Simulation summary

Within r2SCAN, Al2In4N5As (Cm) is found to have a mixing energy relative to In₆N₅As and Al₆N₅As in the P31m structure of 33.93 meV per atom.